Calculated properties

Task: estimate the PBEsol result for Hf4Fe2PdPtSb4 [I-4].
Answer: hole mass (harmonic mean over directions) 1.247 m_e, shear modulus (Hill average) 72.40 GPa, Young's modulus (Hill average) 187.2 GPa, highest zone-centre vibration of the computed cell 262.8 cm⁻¹, energy of mixing from Hf2FePtSb2 and Hf2FePdSb2 in the I-42d structure 0.140 meV/atom and Poisson's ratio (Hill average) 0.293

Q: What does mBEEF give for RbTlIn2I2Cl2 [P2/m, No. 10] (remark: doubtful)?
A: The hole mass (harmonic mean over directions) is 0.466 m_e.

Task: estimate the PBEsol result for Al4Ga2AsP5 [P1, No. 1].
Answer: hole mass (harmonic mean over directions) 0.358 m_e, median energy of the optical transitions 4.466 eV and energy of mixing from Ga6AsP5 and Al6AsP5 in the R3 structure 3.948 meV/atom

Task: estimate the r2SCAN result for RbLiPbCl6 [P312, No. 149] (remark: doubtful).
Answer: hole mass (harmonic mean over directions) 6.837 m_e

Task: estimate the SCAN result for Ge5Si [P21/m, No. 11].
Answer: hole mass (harmonic mean over directions) 0.079 m_e

Task: estimate the r2SCAN result for Fr2MoOCl5 [I4mm, No. 107].
Answer: hole mass (harmonic mean over directions) 3.290 m_e and largest spin moment on one atom 0.481 μB

Q: What does r2SCAN give for LaScTa2O8 [P2] (remark: doubtful)?
A: The hole mass (harmonic mean over directions) is 4.769 m_e.

Task: estimate the MS1 result for CaPb2Br6 [C2/m, No. 12].
Answer: hole mass (harmonic mean over directions) 1.613 m_e

Q: What does r2SCAN+D3(BJ) give for a freestanding sheet of CaSb2F12 [C2, No. 5] (thickness of 2 layers) (remark: doubtful)?
A: The hole mass (harmonic mean over directions) is 5.441 m_e.

Q: What does r2SCAN+rVV10+SOC give for Pb4Cd2S3Se3 [C2/m, No. 12]?
A: The hole mass (harmonic mean over directions) is 0.238 m_e.

Q: What does r2SCAN+D3(BJ) give for a freestanding sheet of SnTeS4 [Pmn21, No. 31] (thickness of 2 layers)?
A: The hole mass (harmonic mean over directions) is 0.547 m_e.

Task: estimate the optPBE-vdW result for strontium zinc oxide [Pna21, No. 33] (remark: doubtful).
Answer: hole mass (harmonic mean over directions) 4.940 m_e

Q: What does rev-vdW-DF2 give for Sc8Se6TeS5 [P2/m]?
A: The hole mass (harmonic mean over directions) is 0.319 m_e and the energy of mixing from Sc4Se3Te3 and Sc4Se3S3 in the R-3m structure is 21.38 meV/atom.

Q: What does rev-vdW-DF2 give for Sc2S2Se [Immm]?
A: The hole mass (harmonic mean over directions) is 0.329 m_e.

Task: estimate the optPBE-vdW result for LaCrCl6 [Fm-3m, No. 225].
Answer: hole mass (harmonic mean over directions) 3.244 m_e and largest spin moment on one atom 2.797 μB

Task: estimate the PBEsol result for NaSrBi [P-62m, No. 189] (remark: doubtful: the gap is so narrow that the bands may be inverted).
Answer: hole mass (harmonic mean over directions) 0.085 m_e

Task: estimate the mTASK result for a freestanding sheet of WSTe [Pm, No. 6] (thickness of 2 layers) (remark: doubtful).
Answer: hole mass (harmonic mean over directions) 1.368 m_e

Q: What does mTASK give for a freestanding sheet of Hf2ZrS3Se3 [P31m, No. 157] (layer number N = 1)?
A: The hole mass (harmonic mean over directions) is 0.254 m_e.

Q: What does WC give for SrHOBr [P63mc, No. 186]?
A: The hole mass (harmonic mean over directions) is 1.281 m_e, the shear modulus (Hill average) is 13.67 GPa, the Young's modulus (Hill average) is 36.55 GPa, the elastic constant C11 is 65.73 GPa and the elastic constant C12 is 30.94 GPa.

Task: estimate the rMS-RPBEl result for ZnHfO3 [R-3, No. 148] (remark: doubtful).
Answer: hole mass (harmonic mean over directions) 1.647 m_e

Q: What does LDA give for Cd2HgZn2S5 [Cm, No. 8]?
A: The hole mass (harmonic mean over directions) is 0.218 m_e.

Task: estimate the r2SCAN+rVV10 result for HfSnPtS6 [P312, No. 149] (remark: doubtful).
Answer: hole mass (harmonic mean over directions) 1.108 m_e

Task: estimate the optPBE-vdW result for Au2HgSiSTe3 [Cm, No. 8] (remark: doubtful).
Answer: hole mass (harmonic mean over directions) 0.175 m_e

Task: estimate the r2SCAN result for KIrTeSe [C2/m].
Answer: hole mass (harmonic mean over directions) 0.982 m_e and energy of mixing from KIrTe2 and KIrSe2 in the R-3m structure 28.26 meV/atom

Task: estimate the r2SCAN result for MgCu2SiSe3Te [Cm, No. 8].
Answer: hole mass (harmonic mean over directions) 0.415 m_e

Q: What does PBEsol give for YAgTeS [Cmm2, No. 35] (remark: doubtful)?
A: The hole mass (harmonic mean over directions) is 0.448 m_e.

Q: What does r2SCAN+D4 give for a freestanding sheet of ordered InTe0.5Se0.5 [Cm, No. 8] (thickness of 2 layers)?
A: The hole mass (harmonic mean over directions) is 7.305 m_e.

Q: What does AM05 give for Cs2K2OsO4 [C2/m] (remark: doubtful: the gap is so narrow that the bands may be inverted)?
A: The hole mass (harmonic mean over directions) is 4.121 m_e.

Task: estimate the vdW-DF result for ScInSi2O7 [Imma, No. 74].
Answer: hole mass (harmonic mean over directions) 1.141 m_e

Task: estimate the r2SCAN result for Y4N2Te3 [C2/m].
Answer: hole mass (harmonic mean over directions) 0.339 m_e

Task: estimate the r2SCAN result for Th2NAsO [P2/m, No. 10].
Answer: hole mass (harmonic mean over directions) 0.765 m_e

Q: What does PBEsol+U give for NbVO5 [P21/m, No. 11]?
A: The hole mass (harmonic mean over directions) is 2.255 m_e.